Computed values

crystal & case & functional & remark & mean H-O ICOHP for added H bonded to 1 O [eV] & mean hydrogen–oxygen bond order (ICOBI) for added hydrogen bound to 1 O \\
\hline
initially bare hexagonal La2O3(0001) after adsorption of 11.6 HF per nm² & 1.20 nm² slab cell & r²SCAN+rVV10 & a rebuilt layer, which a real surface needn't reach; from a provisional projection & -9.39 & 0.78 \\